Calculated properties

When Ba5IrAg2 intermetallic in C2/c is calculated with DFT (r2SCAN), the average Bader volume of Ba is 37.5 Å3, the average Bader volume of Ir is 41.7 Å3 and the average Bader volume of Ag is 50.8 Å3.
When the yttrium scandium phosphide Y2ScP3 in I4/mmm is calculated with DFT (r2SCAN), the CIELAB lightness is 68, the a* coordinate in CIELAB color space is 1, the CIELAB b* is 2 and the metric chroma C*ab is 2.
We ran DFT (r2SCAN) on the titanium nickel antimonide Ti6NiSb2 in P-62m and found that its shear modulus μ is 66.0 GPa, its modulus of elasticity in tension is 168 GPa, its Poisson's ratio (μ) is 0.27, its crystal density is 6.23 g/cc, its incompressibility K is 119 GPa and its universal anisotropy index A^U is 0.34.
We ran r2SCAN+rVV10 shifted to the HSE06 gap on RbSnSb in R3m and found that its refractive index for 589 nm light polarised normal to the c axis is 4.43 and its c-axis refractive index at 589 nm is 3.07.